At the ωB97M-V//ωB97X-D3(BJ) level, the gas-phase dissociative electron attachment e⁻ + PN → P⁻ + N (parent molecule: phosphorus mononitride) (remark: not checked against measurements) shows a thermochemical threshold energy at 0 K of 5.50 eV.
According to PBEsol, monoclinic (P21/c) HfO2 with Cd on 6.25% of the cation sites and compensating vacancies on 3.12% of the O sites (stress-free, one quasi-random Hf30Cd2O62 cell) (remark: not checked against measurements) has a mean optical permittivity of 4.89.
At the optB88-vdW//rev-vdW-DF2 level, the reaction Ta(CH3)3Cl2* + SiI3* → Ta(CH3)3Cl* + SiClI3* on Si-terminated TaSi2(10-12) (remark: this method puts whole depositions too far uphill) shows a reaction energy (each species adsorbed separately) of 1.21 eV.
According to transition-state theory on r2SCAN+rVV10 (no better than guessing on published processes), the initial uptake of tricarbonyl(trimethylenemethane)ruthenium after the inhibitor 1-hexyne (100 Pa; a full layer wherever it stays) on bare Ru(0001) as against amorphous SiO2 with 4.1 × 10¹⁴ OH/cm² (under 10 Pa of precursor) (remark: this method missed its lab check on sticking probabilities; first steps on ideal surfaces, not a film's selectivity; one patch of a glass that a learned potential made; the reference surface relaxed to a lower form; the slab has a lower form; this approach missed its lab check on selectivity; uptake on Ru(0001) may be too low) has a log10 of the uptake rate on Ru(0001) over that on SiO2 (150 °C) of -88.6.
According to r2SCAN+rVV10, a top In atom (originally bonded to 5 O) carrying 1 acac (the surface has 1 H on its O atoms) on pristine bixbyite In2O3(111) surface (1.78 nm² surface cell) (remark: a state may be metastable) has a Bader charge of the In atom of 1.94 e, a total Bader charge of the ligands of -0.76 e, an outward displacement of the In atom of 0.03 Å, a length of the In atom's shortest bond to the surface of 2.08 Å and a number of the In atom's remaining bonds to the surface of 5.
According to r2SCAN-D4//ωB97X-D3(BJ), the gas-phase dissociative ionization e⁻ + Cu(hfac)(vtms) → Cu(hfac)⁺ + SiMe3(vinyl) + 2 e⁻ (hfac: hexafluoroacetylacetonato, vtms: vinyltrimethylsilane) (remark: not checked against measurements; the double hybrid and the other functionals disagree) has a thermochemical threshold energy at 0 K of 10.64 eV.
According to ωB97M-V//ωB97X-D3(BJ), the gas-phase dissociation SiMe3(OCH2CF3) → SiMe3 + OCH2CF3 (remark: not checked against measurements) has a bond dissociation energy at 0 K of 5.21 eV.
According to PBEsol, rutile TiO2 with 2 Ti replaced by Al and 1 oxygen vacancy in a supercell of 16 formula units (film orientation: (101), in-plane lattice: clamped to RuO2, space group: P1, configuration: lowest in energy found, axes: ideal rutile cell) (remark: not checked against measurements; the rutile cell can't hold a distortion that may lower it; for one orientation of the dopants; the cell is polar, so this may be a frozen ferroelectric's response; undoped rutile TiO2 comes out much too soft; includes local shifts around the defects) has an ionic polarization from formal charges of 8.1 μC/cm².
At the harmonic transition-state theory on optB88-vdW//rev-vdW-DF2 level, the reaction Ru(cyclo[CCHCHCHCHCH])(chd)* → Ru(chd)* + cyclo[CCHCHCHCHCH]* on Al-terminated RuAl(100) (chd: 1,3-cyclohexadiene) (remark: the same calculation in rev-vdW-DF2 missed its lab check on barriers; the saddle has no imaginary mode on a rigid slab) shows a log10 of the forward rate constant in s⁻¹ (200 °C) of 4.1, a log10 of the forward rate constant in s⁻¹ (300 °C) of 5.6, a log10 of the forward rate constant in s⁻¹ (400 °C) of 6.7 and a log10 of the backward rate constant in s⁻¹ (300 °C, per site at unit coverages) of 6.0.
At the r2SCAN on r2SCAN+rVV10 geometries level, a C atom (bonded to H, 2 C and Hf; one of 10 alike) of intact adsorbed HfCp2Cl2 on O(2×2)/Ru(0001) surface with hcp-site O at 1/4 ML coverage (at a coverage of 0.99/nm²) shows a Bader charge of C (ground state) of -0.16 e, a Bader charge of C (with the core hole, counting its charge) of -1.28 e, an adsorbate's gain of Bader electrons with the core hole (which overstates the charge transfer) of 0.51 and a range of the initial-state C 1s shifts over the like atoms (highest less lowest) of 0.33 eV.
According to PBEsol ΔSCF on r2SCAN+rVV10 geometries, a surface Al atom (bonded to F and 3 O; 1.6 Å below the adsorbate-free surface's top heavy atom) beside intact adsorbed HF on amorphous Al2O3 bearing 7.2 fluorine atoms per square nanometer (at a coverage of 0.90/nm²) (remark: its lab check passed, but had no case like this; one small patch, and a learned potential made the glass; the surface is metastable, as it has a lower form; at best metastable, as a reacted form is lower; a bond of the surface opens) has a core-level Al 2p3/2 binding-energy shift (relative to the substrate's own line) of -0.12 eV.
According to B3LYP-D4/C-PCM, the second transition state in the aqueous cleavage of the Si-N bond of Si(NH2)3-N(SiH3)2 (a cluster model of silicon nitride) by HF with acetic acid (3 further explicit waters, etchant at 1 mol/L, its parts already together, associative path; at this point: H transfer) has a Si-N distance (bond to the leaving group) of 1.757 Å and a magnitude of the imaginary frequency of 485 cm-1.
According to r²SCAN, Ru diffusing by the vacancy mechanism in Rh in Fm-3m (substitutional on the Rh site, paired with V_Rh) (remark: this method missed its lab check on differences between solutes) has an activation energy of diffusion with equilibrium vacancies of 3.93 eV and an activation energy of diffusion at a fixed vacancy concentration of 2.08 eV.
According to r²SCAN, a vacancy of B next to interstitial H in h-BN in P63/mmc (at the measured lattice, charge -1, C2v symmetry, local vibrational mode: the only one, mainly a stretch of N-H) has a share of the mode's kinetic energy (on the defect's H) of 0.93, a share of the mode's kinetic energy (on an N 1.02 Å from the defect's H) of 0.07 and an angle of the motion from the c axis (for the defect's H) of 90 degrees.
According to rev-vdW-DF2, solid Ti(C5H10NO2)4 (C5H10NO2 has SMILES CCN(CC)C(=O)[O-]) (crystalline molecular solid, P21/c, 4 formula units per primitive unit cell, crystallographic disorder removed in the model) has a mean Ti-O bond length of 2.104 Å, a shortest intermolecular O-H contact of 2.30 Å, a shortest intermolecular H-H contact of 2.10 Å and a shortest intermolecular C-H contact of 2.72 Å.
At the r²SCAN level, normal Zn-O bond near the interface of a-HfO2 on a-InGa3Zn2O8 (0.3 Å into the amorphous HfO2 from interface 1, total charge 0, reaction: Zn-O + H2 → Zn-H + H-O) (remark: one path at one site in one model; the bonds that change differ from those named; not checked against measurements) shows a forward barrier of 0.06 eV.
At the ωB97X-D3(BJ) level, gaseous PF2Cl⁻ (doublet, anion of: chlorodifluorophosphine) shows a Hirshfeld charge on the P atom of 0.09 e, a least positive Hirshfeld charge on one F atom of -0.27 e, a most positive Hirshfeld charge on one F atom of -0.19 e, a Hirshfeld charge on the Cl atom of -0.63 e, a Hirshfeld spin population on the P atom of 0.81 and a lowest Hirshfeld spin population on one F atom of 0.07.
At the r2SCAN+rVV10 level, homoepitaxial Ag cluster of 6 atoms on Ag(111) (lowest-lying isomer found, unreacted with the support) (remark: this method missed its lab check) shows a binding energy per atom against isolated adatoms (positive if bound) of 0.32 eV, an energy to detach one atom as an isolated adatom of 0.49 eV, an energy per atom relative to the bulk metal of 0.45 eV, a binding energy per atom against free atoms (positive if bound) of 2.72 eV, an energy to split into adsorbed clusters of 4 and 2 atoms of 0.83 eV and an energy to split into adsorbed clusters of 3 and 3 atoms of 0.99 eV.
According to HSE06 on r2SCAN geometries, a Ga atom (bonded to 4 O; 3.62 Å from the defect) at an O vacancy (charge +2; the missing O was bonded to 1 Ga and 2 Zn; nearest metals Zn at 2.4 Å, Zn at 2.6 Å, Ga at 2.8 Å, Ga at 3.4 Å and Ga at 3.4 Å) in amorphous In-Ga-Zn-O (In:Ga:Zn = 1:3:2) (remark: such values missed their lab check; a learned potential made the glass) has a quadrupole coupling C_Q of ⁷¹Ga of -16.0 MHz.
At the r2SCAN molecular dynamics level, the O recoil in hafnium oxide HfO2 (baddeleyite-type monoclinic phase with a < b < c and β = 99°, 192-atom cell, T = 0 K, primary knock-on atom bonded to 4 Hf, launched ~3° off [001] and 50° from head-on with a bonded neighbour, aimed to miss the O atom 2.6 Å ahead by 0.2 Å) (remark: this method missed its lab check in oxides; may be off, as a trajectory didn't conserve energy well) shows a threshold displacement energy (for any lasting damage) of 19.7 eV and a threshold displacement energy (for a Frenkel pair, not necessarily of the struck atom) of 19.7 eV.
According to LDA, rutile TiO2 with 1 Ti replaced by Sr and 1 oxygen vacancy in a supercell of 8 formula units (most stable arrangement identified, unstressed, Cm (No. 8), ideal rutile frame with a ≤ b, mechanically clamped monodomain at 0 K) (remark: the same calculation in r2SCAN+rVV10 missed its lab check; a very soft mode makes the permittivity uncertain along one axis; the cell is polar, so this may be a frozen ferroelectric's response; its symmetry isn't settled; undoped rutile TiO2 comes out much too soft) has a lower bound on the mean static permittivity of 26, a lower bound on the static permittivity along a of 26, a lower bound on the static permittivity along b of 26 and a static permittivity along c of 26.6.
At the PBE0-D3(BJ)//ωB97X-D3(BJ) level, the gas-phase protolysis MoOCl4 + CH3OH → MoO(CH3O)Cl3 + HCl (remark: the same calculation in ωB97M-V missed its lab check on transition metals' reaction enthalpies) shows a reaction enthalpy at 298 K of -33.7 kJ/mol.
At the r²SCAN level, the point defect Mn_i in diamond cubic Si (ground-state configuration in each charge state) shows an isotropic principal value of the elastic dipole (positive if it expands the crystal) (charge +2, Fermi level at the valence band top) of 5.4 eV.
At the PBE0-D3(BJ)/SMD//B3LYP-D4 level, Si–N bond cleavage by aqueous HF2⁻ in the silicon nitride cluster model Si(NHSiH3)(OH)2-NHSiH3 (explicit solvation by 3 further H2O, 1 mol dm⁻³ etchant, by an associative mechanism) (remark: this method missed its lab check) shows a Gibbs energy of the reactant complex relative to the separated reactants (25 °C) of 7.7 kJ/mol, a Gibbs energy of the first transition state relative to the separated reactants (Si-F forms, 25 °C) of 58.8 kJ/mol, a Gibbs energy of the intermediate relative to the separated reactants (adduct, 25 °C) of 10.3 kJ/mol, a Gibbs energy of the second transition state relative to the separated reactants (Si-N breaks, 25 °C) of 15.6 kJ/mol and a Gibbs energy of the product complex relative to the separated reactants (25 °C) of -14.1 kJ/mol.
According to RPBE on r2SCAN+rVV10 geometries, wurtzite Al0.67Sc0.33N(0001) sandwiched between short-circuited Zr-terminated ZrB2(0001) electrodes (abrupt-interface single-domain slab with 8 cation planes, minority cations forming ordered zigzag chains, film lattice imposed in plane on AlB2-type ZrB2) (remark: not checked against measurements; carriers spilled into the film in r2SCAN+rVV10, so barriers and fields reflect a pinned band edge, not the interface) has an out-of-plane electric field in the film (negative if it opposes the polarization) of 8.0 MV/cm.
According to optB88-vdW//rev-vdW-DF2, C2H6* dissociation to C2H5* + H* on Si-terminated PtSi(011) (cell axes ordered b < a < c) (remark: the same calculation in rev-vdW-DF2 missed its lab check) has an activation barrier from the adsorbed reactant of 1.28 eV and an energy of the transition state relative to the gas-phase reactant of 0.97 eV.
According to HSE06-D3(BJ)//r2SCAN+rVV10 with a ωB97M-V cluster correction, the etch step (*O)3HfF + HF(g) → (*O)2HfF2···*OH (HF adding across the Hf-O back bond; Hf in place of the reacting Si atom) on α-cristobalite SiO2(101) surface with 4.9 single silanols/nm² (1.63 nm² surface cell) (remark: r2SCAN+rVV10 missed its lab check on barriers; a lower path may exist) has an activation barrier (from the adsorbed state) of 0.46 eV, a transition-state energy (relative to the separated reactants) of -0.40 eV and a reverse barrier of 0.47 eV.
According to rev-vdW-DF2, the reaction 1/2 [NiCl2]2(g) + 5/6 Si3H8(g) → NiSi2(s) + 1/2 SiCl4(g) + 10/3 H2(g) (remark: this method missed its lab check, putting depositions too far uphill) has an electronic reaction energy of -4.04 eV, a reaction free energy with each gas at 1 bar (200 °C) of -5.03 eV, a reaction free energy with each gas at 1 bar (300 °C) of -5.21 eV and a reaction free energy with each gas at 1 bar (400 °C) of -5.39 eV.
According to r2SCAN ΔSCF on HSE06 geometries, an O atom (bonded to 1 Zn at 2.03 Å and 3 In at 2.06 to 2.25 Å; 4.9 Å into the amorphous In3GaZn2O8 from the interface) in a stack of amorphous HfO2 on amorphous In3GaZn2O8 (remark: atoms' shifts narrowly missed their lab check; one small model of the interface) has a core-level O 1s binding-energy shift (relative to the mean line inside the amorphous In3GaZn2O8) of 0.23 eV.
According to transition-state theory on rev-vdW-DF2//r2SCAN+rVV10, the reaction MoOCl4 → MoOCl3* + Cl* at a full inhibitor layer of butanethiol (bound by BuSH → C4H9S* + ½ H2; 5.9 per nm²), less one molecule per cell, on Mo (110), bare (A = 1.54 nm², P = 10 Pa) (remark: not checked against measurements; an unconfirmed saddle; its electronic state is in doubt; the inhibitors move aside, over an unknown barrier; with estimated vibrations) has a Arrhenius activation energy of the reaction from the adsorbed state (400 °C) of 0.12 eV, a log10 of the rate constant of the reaction from the adsorbed state in s⁻¹ (400 °C) of 12.3 and a log10 of the forward rate per site in s⁻¹, ignoring the reverse reaction (400 °C) of 4.1.
At the LAK on r2SCAN geometries level, an In atom (bonded to 5 O; 3.96 Å from the defect) at an O vacancy (charge +2; the missing O was bonded to 1 In and 3 Zn; nearest metals In at 2.3 Å, Zn at 2.4 Å, Zn at 2.5 Å, Zn at 2.7 Å and Zn at 3.3 Å) in amorphous In-Zn oxide (In:Zn = 1:2) (remark: such values missed their lab check, which had only other elements; a learned potential made the glass) shows a quadrupole coupling C_Q of ¹¹⁵In of 205 MHz.
At the LAK on r2SCAN geometries level, heavily molybdenum-doped ZnO (P63mc, 6.25% of the zinc replaced, 2.6×10²¹ dopant atoms/cm³) (neutral dopants in a periodic supercell, undoped r2SCAN lattice parameters, without SOC) (remark: not checked against measurements) shows a theoretical mean energy of the majority-spin impurity band in the gap (above the valence band edge) of 1.20 eV, a theoretical bottom of the majority-spin impurity band in the gap (above the valence band edge) of 1.12 eV, a theoretical top of the majority-spin impurity band in the gap (above the valence band edge) of 1.31 eV, a filling of the majority-spin impurity band in the gap of 100 %, a share on Mo of the majority-spin impurity band in the gap of 73 % and a share on Mo's neighbors of the majority-spin impurity band in the gap of 17 %.